Formula, Space group, System, Theory, Remark, Result
iridium, Fm-3m, "nitrogen atoms inserted at random interstitial positions, 12.0 defects per 100 lattice sites", PBEsol, -, shortest distance from N to the nearest N 2.60 Å; shortest distance from N to the nearest Ir 1.86 Å; shortest distance from Ir to the nearest Ir 2.50 Å
amorphous In-Ga-O with In:Ga = 1:5, -, "O atom (neighbours Ga at 1.93 Å (which has 6 O), Ga at 1.99 Å (5 O), Ga at 2.16 Å (5 O), Ga at 2.20 Å (3 O); 2.96 Å from the defect) at an O vacancy holding one H (charge -1; as H on metal; the missing O was bonded to 1 In and 3 Ga; nearest metals Ga at 1.5 Å, Ga at 2.1 Å, Ga at 2.1 Å, In at 2.3 Å and In at 3.5 Å)", r2SCAN, "not checked against measurements; a learned potential made the glass; metals trap two of the electrons, and in HSE06 such forms are almost never as stable as charge +1; without the cell's charged background, about 0.2 eV higher per unit of positive charge; with the core hole its sign may differ", initial-state O 1s binding-energy shift (relative to its element's mean in the defect-free film) 0.23 eV; initial-state O 1s binding-energy shift (relative to the same atom without the defect) -0.43 eV
H-covered 4H-SiC(000-1), -, "reaction SiCl2(g) + H* → SiHCl2* (insertion in a surface bond) at a surface C atom, 0.98 nm² cell", HSE06-D3(BJ)//r2SCAN+rVV10, not checked against measurements, adsorption energy before reaction (negative if bound) -0.53 eV; reaction energy (from the separated reactants to the product) -2.25 eV
gas-phase reaction Bi(NMe2) → Bi + NMe2, -, -, CCSD(T)//PBE0-D3(BJ), not checked against measurements; a ground state's spin is unsure, bond dissociation enthalpy at 298 K 141.6 kJ/mol
"hydroxylated monoclinic ZrO2(-111), with 4.5 bridging OH per nm²", -, "tricarbonyl(trimethylenemethane)ruthenium adsorbed on a full inhibitor layer of acetylacetone (enol) (bound by Hacac + OH* → C5H7O2* + H2O; 3.0 per nm²), less one molecule per cell,, 1.33 nm² cell", r2SCAN+rVV10, not checked against measurements; the reference layer relaxed to a lower form, molecular adsorption energy (negative if bound) -0.60 eV
wurtzite zinc(II) oxide, P6_3mc, "cadmium-for-zinc substitution, charge 0, atom: O with 3 Zn at 1.95 to 1.96 Å and 1 Cd at 2.16 Å, 2.2 Å from the defect", HSE06 ΔSCF on r2SCAN geometries, such values missed their lab check, core-level O 1s binding-energy shift (relative to the perfect crystal) -0.17 eV
"amorphous HfO2 with 6.7 OH per nm², carrying the product of MoOCl4 → MoOCl3* + Cl*", -, "reaction MoOCl3* + H2 → MoHOCl2* + HCl, 1.19 nm² cell", optB88-vdW//r2SCAN+rVV10, not checked against measurements; a lower path may exist; one patch of a glass that a learned potential made; the precursor's own reaction is doubtful; the reference surface relaxed to a lower form, activation barrier (from the adsorbed state) 1.25 eV; transition-state energy (relative to the separated reactants) 1.21 eV
amorphous In-Zn-O with In:Zn = 1:1, -, "Zn atom (bonded to 4 O; 3.30 Å from the defect) at interstitial H (charge -1; as H on metal; nearest metals Zn at 1.7 Å, Zn at 1.8 Å, In at 2.2 Å, Zn at 3.3 Å and Zn at 3.3 Å)", r2SCAN, such values missed their lab check; a learned potential made the glass; usually not the lowest form at this charge; includes a lasting rearrangement of the glass, quadrupole coupling C_Q of ⁶⁷Zn 20.7 MHz; field-gradient asymmetry η 0.58